* RbTl2ScF6 (Fm-3m): r²SCAN+rVV10 density 5.66 g/cm³, energy above competing phases 71 meV/atom, cohesive energy 4.56 eV/atom
* K3Ni2O4 (Cmcm): r²SCAN+rVV10 formation energy -1.43 eV/atom
* MnCoZnAs (No. 141): r2SCAN largest atomic moment 3.93 μB, magnetisation 0.00 T, size of the spin polarisation at Fermi level 0.0 %, lead of parallel spins over the best other order -26.5 meV per magnetic atom
* K4Cu3Cl8 (I4/mmm): r²SCAN+rVV10 density 2.66 g/cm³
* Cs3BiF6 (Fm-3m): r2SCAN volume 25.7 Å³/atom
* Hf5RhGe3 (P63/mcm): r2SCAN calculated band gap 0.00 eV
* CsTlSe2 (No. 119): HSEsol volume 32.9 Å³/atom
* LiNdPb6 (No. 99): r2SCAN volume 28.4 Å³/atom
* NaMgSb (No. 129): rev-vdW-DF2 density 3.43 g/cm³, energy above competing phases -110 meV/atom
* La3Pt2Sn3 (Cmcm): r2SCAN density 8.88 g/cm³, energy above competing phases 180 meV/atom, cohesive energy 5.04 eV/atom, states at Fermi level 0.72 per eV per atom
* matlockite-type lead fluorobromide: HSE06 calculated band gap 3.52 eV
* bismuth telluroiodide (No. 156), gap: HSE06, wavelength: 589, thickness: 500: an independent-particle absorption spectrum with spin-orbit coupling (PBE, with HSE06's shift) calculated height of the onset of absorption above the band gap with spin-orbit coupling 0.00 eV, spread of the onset of absorption between polarisations with spin-orbit coupling 0.43 eV, absorption coefficient at 589 nm with spin-orbit coupling 31.06 per μm, limiting solar efficiency of a film 500 nm thick with spin-orbit coupling 23.2 %, refractive index at 589 nm with spin-orbit coupling 4.42, birefringence at 589 nm with spin-orbit coupling 0.021
* Sr3Sm2Zr4F28 (No. 8): PBE0 (remark: 4f moments left out) magnetic moment 0.00 μB/atom
* cesium hydride (No. 227): r2SCAN density 3.52 g/cm³, energy above competing phases 437 meV/atom, cohesive energy 1.33 eV/atom [measured: CsH (Fm-3m): cohesive energy 82 kcal/mol; CsH (rock salt, Fm-3m): density 3.42 g/cm³ (direct determination)]
* Cs3AgAu2Sb2 (No. 12): r²SCAN+rVV10 formation energy -0.52 eV/atom
* Be2AlVN4 (No. 7): r2SCAN magnetic moment 0.00 μB/atom
* CaMn2OsO6 (No. 1): r2SCAN calculated band gap 0.38 eV
* Rb2NiPtF6 (P4/mmm): r²SCAN+U magnetic moment 0.00 μB/atom
* V5Mn2Sn (No. 139): r2SCAN formation energy -0.05 eV/atom
* Pb4MnS5 (No. 59): r2SCAN largest atomic moment 4.03 μB, magnetisation 0.00 T, lead of parallel spins over the best other order -431 meV per magnetic atom
* Be5Cl6F4 (I-4): HSE06 calculated least direct gap 7.77 eV
* Rb2MgHgBr6 (P4/m): HSE06 under pressure (with r²SCAN's cells and pressures) least direct HSE06 gap's slope with the logarithm of the volume -3.93 eV
* BaCd2Sb2 (No. 164): r²SCAN+rVV10 formation energy -0.68 eV/atom
* TlTaS3 (No. 160): r2SCAN density 6.83 g/cm³, cohesive energy 4.57 eV/atom